First-principles data

When the niobium copper oxide Nb5CuO6 (Cm) (small pair separation) is calculated with DFT-HSE06 (remark: doubtful: it includes the strain energy of another functional's geometry), the interaction energy of the pair (negative for attraction) is -0.258 eV.
We ran PET-OMat-S (machine-learned potential) on the (100) face of Ca-Zn-In compound Ca4Zn3In (I4/mmm) (7.8 Å thin film) and found that its surface energy is 0.6 J/m².
When the calcium indium lead bromide CaIn2PbBr6 (R3) is calculated with TPSS, the volume is 38 Å³ per atom.
When a neutral O vacancy (V_O) (site 1 of 4) in strontium aluminum hafnium oxide Sr3Al2Hf3O12 (R3) (40-atom supercell) is calculated with DFT-r2SCAN, the mean outward shift of the defect site's first shell of neighbours is -0.019 Å and the largest shift of a host atom is 0.748 Å.
We ran r2SCAN+SOC on substitutional Ag on the Mg site (Ag_Mg) in Ca-Mg-Sc-In compound CaMgScIn (F-43m) (1 of 8 replaced) (remark: doubtful: it includes the strain energy of another functional's geometry) and found that its substitution energy is -0.5 eV.
When the (100) face of titanium vanadium nitride TiVN (P2_1/c) (10.0 Å thin film) is calculated with MS-B86bl (remark: doubtful: it includes the strain energy of another functional's geometry), the surface energy is 2.9 J/m².
We ran MS1 on a neutral interstitial F atom (F_i) in Hf2Pt2Se5Te3 (Pm) (supercell size: 24 atoms, reference: pure elements) (remark: doubtful: it includes the strain energy of another functional's geometry) and found that its formation energy is -1.9 eV.
When Na5SbO5 (C2/m) is calculated with DFT-PBEsol, the volume is 13 Å³ per atom.
We ran DFT-r2SCAN on a neutral interstitial N atom (N_i) in ordered Ta0.125Nb0.875 (I4/mmm) (32-atom supercell) and found that its largest shift of a host atom is 0.357 Å.
We ran DFT-r2SCAN on a neutral Sb vacancy (V_Sb) (5-fold site) in calcium rhodium indium antimonide Ca2Rh4InSb3 (P-4m2) (30-atom supercell) and found that its density of states within about 0.4 eV of the Fermi level is 0.548 states/eV per atom.
When the (10-10) face of potassium cobalt chloride KCoCl3 (P6_3/mmc) (17.7 Å thin film) is calculated with DFT-HSE06, the ionization potential is 6.7 eV.
We ran DFT-HSE06 on PdPt3Cu4 (Im-3m) (remark: doubtful: it includes the strain energy of another functional's geometry) and found that its formation energy is -0.2 eV per atom.
When Se substituting for S in CuBS2 (I-42d) (1 in 16) is calculated with DFT-PBEsol, the substitution energy is 0.7 eV.
When A15-type V3Ge is calculated with PBEsol+DMFT, the largest lasting moment of a d shell in the paramagnet is 0.314 μB and the largest instantaneous moment of a d shell is 1.886 μB.
We ran DFT-HSE06 on the hafnium tantalum gallium silicide Hf4Ta4GaSi3 (P2) and found that its density of states within about 0.4 eV of the Fermi level is 0.396 states/eV per atom and its energy of mixing from HfTaGa and HfTaSi in the Ima2 structure is -3.740 meV/atom.
We ran TM on a sheet of PtTeSe4 (P-1) (2 layers) and found that its ionization potential is 5.1 eV.
We ran DFT-r2SCAN on InGa4P3As2 (I-4m2) and found that its lattice constant a is 3.966 Å and its lattice constant c is 28.29 Å.
When As on a lattice site (As_Bi) in α-bismuth (1 of 32 replaced) is calculated with DFT-PBEsol, the substitution energy is 0.2 eV.
We ran DFT-HSE06 on a neutral Pd vacancy (V_Pd) (site 2 of 5) in ordered Zr0.25Ti0.75Pd3 (P4/mmm) (supercell size: 32 atoms, reference: pure elements) (remark: doubtful: it includes the strain energy of another functional's geometry) and found that its formation energy is 2.5 eV.
When TiMnCu4Ga2 (P4/mmm) is calculated with GAM, the net magnetic moment is 0.5 μB per atom.
When Fe4Co5 (I4/mmm) is calculated with DFT-PBEsol, the formation energy is 0.0 eV per atom.
We ran DFT-HSE06 on La2Pd6BSn (C2/m) and found that its density of states within about 0.4 eV of the Fermi level is 0.411 states/eV per atom.
We ran HSE06+D3(BJ) on a sheet of vanadium tin sulfide V2Sn3S10 (C2/m) (N = 2 layers) (remark: doubtful: the cells may be in different spin or electronic states, so their differences needn't come from the stated change) and found that its largest spin moment on one atom is 1.165 μB.
We ran DFT-HSE06 on the barium lutetium oxide Ba3Lu4O9 (R3) and found that its formation energy is -3.3 eV per atom.
We ran DFT-HSE06 on the (010) face of Ca5As4P4 (C2/m) (12.1 Å thin film) and found that its electron affinity is 2.1 eV.
When a neutral interstitial C atom (C_i) in lanthanum palladium phosphide La2Pd5P2 (P4/mmm) (supercell size: 36 atoms, reference: pure elements) is calculated with DFT-PBEsol, the formation energy is 1.9 eV.
When ZrMoSeTe3 (P3m1) is calculated with DFT-HSE06, the density of states within about 0.4 eV of the Fermi level is 0.204 states/eV per atom.
When substitutional Si on the Al site (Si_Al) in indium gallium aluminum antimonide In3GaAl2Sb6 (P2) (1 of 4 replaced) is calculated with MACE-MPA-0 (machine-learned potential), the substitution energy is 1.0 eV.
We ran DFT-HSE06 on the (100) face of Nb-Pt-Pd compound NbPt4Pd2 (C2/m) (8.7 Å thin film) (remark: doubtful: it includes the strain energy of another functional's geometry) and found that its surface energy is 2.0 J/m².
When the (10-10) surface of CaAg2Ga (R-3m) (7.8 Å film) is calculated with DFT-HSE06 (remark: doubtful: it includes the strain energy of another functional's geometry), the surface energy is 0.8 J/m².
We ran DFT-HSE06 on the (010) face of thallium palladium mercury chloride Tl2PdHgCl6 (C2/m) (10.2 Å thin film) and found that its calculated smallest direct gap is 2.976 eV.
We ran r2SCAN+SOC on the (001) face of tungsten gallium aluminum germanide W3GaAl3Ge2 (C2) (13.3 Å thin film) (remark: doubtful: it includes the strain energy of another functional's geometry) and found that its surface energy is 2.0 J/m².